DFT results

Task: estimate the HSE06 result for a (100)-oriented surface of ZrNi2Cu in I4/mmm (7.6-Å-thick slab).
Answer: work function 3.9 eV

Task: estimate the LDA result for a (100)-oriented surface of K3InBr4 in I4/mmm (13.1-Å-thick slab).
Answer: electron affinity 2.1 eV

Task: estimate the r2SCAN result for NaLiMnBr2Cl2 in Pm.
Answer: volume 24 Å³ per atom

Q: What does r2SCAN give for nickel at the manganese position (Ni_Mn) in theta-manganese mononitride (substituted fraction x = 1/16)?
A: The lattice constant a is 2.969 Å, the lattice constant c is 4.154 Å, the mean distance from the doped site to its 6 nearest neighbours is 2.126 Å and the change in volume per atom is -0.518 %.

Q: What does r2SCAN give for a (010)-oriented surface of Mn2Ag2AlS6 in C2/m (10.1-Å-thick slab)?
A: The magnetic moment is 0.6 μB per atom.

Task: estimate the r2SCAN result for a (001)-oriented surface of Pd4Au3Sn2 in C2/m (8.4-Å-thick slab).
Answer: density of states within about 0.2 eV of the Fermi level 0.440 states/eV per atom

Task: estimate the PBEsol result for CaMgYZn in F-43m.
Answer: formation energy -0.1 eV per atom

Q: What does r2SCAN give for a slab cut parallel to the (10-10) plane of RhPdAs (around 11 Å in thickness, indices relative to the ordered structure's axes, outermost Pd exchanged for Pt)?
A: The work function is 5.1 eV.

Task: estimate the OFR2 result for Nb2Co2SiGe in P-4m2.
Answer: energy of mixing from NbCoGe and NbCoSi in the F-43m structure 0.311 meV/atom

Q: What does r2SCAN give for a neutral Zn vacancy in Zr2Cu2Zn in P4/mbm (30-atom cell)?
A: The density of states within about 0.4 eV of the Fermi level is 0.878 states/eV per atom.

Q: What does PBEsol give for iodine at the selenium position (I_Se) (site 1 of 3) in Rb2Sb2SSe3 in P1 (substituted fraction x = 1/12)?
A: The substitution energy is 0.1 eV.

Q: What does PBEsol give for a neutral missing silver atom (Va_Ag) (2-fold site) in Ag3VF8 in C222 (36-atom supercell) (remark: doubtful)?
A: The net spin moment of the cell is 0.610 μB.